First-principles data

imidazole adsorbed on amorphous SiO2 with 4.1 Si-CH3 per nm², coverage 0.69 × 10¹⁴ cm⁻², molecular state | ωB97M-V//r²SCAN+rVV10 (remark: not checked against measurements; one small patch, and a learned potential made the glass) | adsorption energy, defined as E(adsorbate/surface) − E(surface) − E(free adsorbate) -0.79 eV
a-InZnO (In:Zn = 1:3), In atom (neighbours O at 2.13, 2.17, 2.18, 2.19 and 2.24 Å; nearest metal Zn at 3.06 Å; 4.44 Å from the defect) at an O vacancy (charge +1; the missing O was bonded to 1 In and 3 Zn; nearest metals In at 1.9 Å, Zn at 2.0 Å, Zn at 2.1 Å, Zn at 2.3 Å and Zn at 3.4 Å) | LAK on r²SCAN geometries (remark: a learned potential made the glass; it may ionize in a larger cell; this form is never the stable one in HSE06) | atomic s spin population ρs in the PAW sphere 0.002 electrons | p-projected spin density integrated over the atomic PAW sphere 0.001 electrons | on-site d spin population (PAW sphere) 0.000 electrons
the gas-phase reaction Ag(NEt2) → Ag(NHEt) + C2H4 | PBE0-D3(BJ) | imaginary frequency of the transition state (absolute value) 1913 cm⁻¹ | breaking C-H bond length in the transition state 1.499 Å | breaking N-C bond length in the transition state 1.518 Å | dTS(N-H), forming bond 1.251 Å
polar orthorhombic (Pca21) HfO2 with Ca on 3.12% of the cation sites and compensating vacancies on 1.56% of the O sites, clamped to the polar phase's (001) plane at -1% biaxial strain, in its own lowest orientation, one quasi-random Hf31CaO63 cell | GGA-PBEsol (remark: not checked against measurements) | calculated E_gap (counting any defect levels) 3.66 eV
TiO2 in the rutile structure with Sc on 2 of the Ti sites and H on 2 of the interstitial sites in 8 formula units, lowest-energy configuration found, relaxed to zero stress, space group P1, ideal rutile axes with a ≤ b, single domain at 0 K and constant strain | r²SCAN+rVV10 with PBEsol's Born charges and ε∞ (remark: this method missed its lab check; undoped rutile TiO2 comes out much too soft) | mean static dielectric constant ε0 42.0 | static relative permittivity along the a axis 41.5 | total (electronic + ionic) dielectric constant along b 41.5 | εc(0) 42.9
transfer of the cyclo[CCHCHCHCH] ligand from adsorbed Ni(cyclo[CCHCHCHCH])(NO) to the Al/Ni-terminated NiAl(110) surface to leave adsorbed Ni(NO) | r²SCAN+rVV10//rev-vdW-DF2 (remark: the same calculation in rev-vdW-DF2 missed its lab check; the barrier may be too low, as DFT didn't follow the whole path; DFT didn't follow the whole path) | energy barrier for the surface reaction from the adsorbed initial state 1.72 eV
gaseous TaCl5(OH2)⁻, doublet, anion of: aquapentachlorotantalum | ωB97X-D3(BJ) | distance from the Ta centre to the nearest ligand Cl atom 2.331 Å | center-to-ligand d_max(Ta–Cl) 2.451 Å | Ta–O interatomic distance 2.318 Å | min ∠Cl-Ta-Cl 87 degrees | largest Cl–Ta–Cl bond angle 169 degrees | narrowest Cl–Ta–O angle 77 degrees
an isolated pair of neutral B and Ne atoms, lowest electronic state found, classical scattering by the repulsive part of the potential, by centre-of-mass energy | scalar-relativistic MP2 (remark: not checked against measurements; less sure, as one determinant describes the pair poorly) | momentum-transfer cross section at 1000 eV 0.246 Å² | momentum-transfer cross section at 3000 eV 0.0793 Å²
IrSi (Pnma, No. 62), O trapped at a vacancy of Ir | r²SCAN+rVV10 on rescaled r²SCAN geometries (remark: not checked against measurements) | log₁₀ cv for 50% O trapping at 100 °C (cv in vacancies per host atom) -32.6 | log₁₀ cv for 50% O trapping at 400 °C (cv in vacancies per host atom) -18.0 | log₁₀ cv for 50% O trapping at 800 °C (cv in vacancies per host atom) -11.2
otherwise H-passivated 4H-SiC(0001) surface with bilayer-high steps, reaction CH3* + H* → CH4(g) (recombinative desorption) at two neighbouring atoms of a step's edge (C-CH3 and C-H), 2.62 nm² simulation cell | r²SCAN+rVV10 (remark: this method missed its lab check on barriers; a higher saddle may lie on the way; a spin crossing wasn't calculated; the saddle covers only part of the step) | reaction barrier 3.47 eV
XeF2 on clean CoSi2(111) with a Si-Co-Si trilayer termination, coverage 0.91 per nm², reacted: split into Xe (unbound) and 2 × F (on Si), 2 Xe-F bonds opened | rev-vdW-DF2 (remark: not checked against measurements) | reaction energy for chemisorption from the gas, with reaction at the surface (negative = exothermic) -6.36 eV
SiO2 on the polar faces of 4H-SiC, C atom (bonded to 1 C at 1.38 Å and 2 Si at 1.84 to 1.87 Å; bonded to the added C; 3.3 Å into the 4H-SiC from the interface at the C face (000-1) of 4H-SiC) at interstitial C (charge 0; 2.4 Å into the 4H-SiC from the interface at the C face (000-1) of 4H-SiC) in a stack | r²SCAN ΔSCF on HSE06 geometries (remark: atoms' shifts narrowly missed their lab check; one small model of the interface) | C 1s core-level shift (CLS) referenced to the average binding energy inside the 4H-SiC with the defect absent 0.39 eV
amorphous InGaZnO4, Zn atom (bonded to 5 O; 3.91 Å from the defect) at an O vacancy (charge 0; the missing O was bonded to 1 In and 3 Zn; nearest metals Zn at 1.7 Å, Zn at 1.9 Å, In at 2.0 Å, Zn at 2.5 Å and Ga at 3.5 Å) | LAK on r²SCAN geometries (remark: such values missed their lab check; a learned potential made the glass; it may ionize in a larger cell) | electric quadrupole interaction constant C_Q(⁶⁷Zn) 24.0 MHz
N_S point defect in suspended monolayer 1T-SnS2 | dielectric-dependent range-separated hybrid r²SCAN (remark: such values missed their lab check) | acceptor level (0/-) above Ev 2.15 eV | acceptor level (0/-) below Ec 1.43 eV | vacuum-aligned ε(0/-1) -5.88 eV
the reaction MoBr4* + H* → MoBr3* + HBr* on Si-terminated Mo3Si(110) | rev-vdW-DF2 (remark: this method missed its lab check; probably too high; only an estimate, as no saddle converged) | activation barrier from reactants adsorbed at infinite separation 1.22 eV
NH2/NH-terminated amorphous Si3N4 (4.3 NH2/nm², 4.3 NH/nm²), reaction N-H* + MoO2Cl2 → N-MoO2Cl* + HCl at a full inhibitor layer of butanoic acid (bound by nPrCOOH + NH2* → C4H7O2* + NH3; 4.3 per nm²), less one molecule per cell,, 1.16 nm² periodic slab model | ωB97M-V//r²SCAN+rVV10 (remark: not checked against measurements; its edge-sharing tetrahedra may be unusually reactive; one patch of a glass that a learned potential made; the slab has a lower form) | apparent barrier (transition state vs. separated reactants) 0.63 eV | reaction barrier from the adsorbed state 1.51 eV | ΔE_rxn (separated reactants → adsorbed products) 0.19 eV | reaction energy including product desorption, relative to the separated reactants 0.43 eV